Computed values

vdW-DF2 predicts that a (110) slab of Al₂Co₂Cu (space group I4/mmm, tetragonal) (film thickness 4.0 Å) has a WF of 4.47 eV.

DFT-r2SCAN predicts that the (100) surface of LaTiAlGe2 (space group I-4m2) (10.2 Å film) has a WF of 4.04 eV.

DFT-r2SCAN predicts that a neutral Si-on-Ge antisite (next to 4 Ge, 5 Pd and 1 Zr) in ZrPd3Ge3Si (space group Pm) (32-atom cell, from the pure elements) has an E_form of -0.10 eV.

DFT-r2SCAN gives the (101) surface of BaMg2Bi2 (space group I4/mmm) (8.8 Å film) an IP of 4.41 eV.

DFT (LDA) gives a (110) slab of GaIn₃Mg₄ (space group P4/mmm, tetragonal) (film thickness 6.8 Å) a DOS within ~0.2 eV of E_F of 0.504 states/eV per atom.

PET-OMat-S (machine-learned potential) gives NiPdRh₈Ti₆ (space group I4/mmm, tetragonal) a bulk modulus K of 184 GPa.

DFT-PBEsol gives Si_{C} in Al₂CMn₂Y (space group P4/mmm, tetragonal) (1 out of 4) a DOS within ~0.4 eV of E_F of 0.528 states/eV per atom, a spin polarization near the Fermi level of -12.66 %, a cell spin magnetic moment of 6.172 μ_B and a largest on-site spin moment of 1.354 μ_B.

DFT-r2SCAN gives AlAs₉In₈ (space group R3m, rhombohedral) (dopants on mutually distant sites) an E(pair) − E(isolated defects) of -0.054 eV.

DFT-r2SCAN gives the (110) surface of La3Zn2 (space group I4/mmm) (7.9 Å film) a surface energy of 0.79 J m⁻².

PBE0 predicts that a neutral Ar interstitial in BaH2O7Br2 (space group C2/c) (24-atom cell) has a theoretical width of the largest electronic gap close to E_F of 6.606 eV and a theoretical E_gap (HOMO-LUMO) of 6.606 eV.

DFT-r2SCAN gives a neutral Mg-on-Y antisite in MgY3N (space group Pm-3m) (40-atom cell) a DOS within ~0.4 eV of E_F of 0.721 states/eV per atom.

DFT (LDA) predicts that the (110) surface of Pt3Ni2Au (space group P4/mmm) (7.7 Å film) (remark: doubtful: it includes the strain energy of another functional's geometry) has a surface energy of 2.54 J m⁻².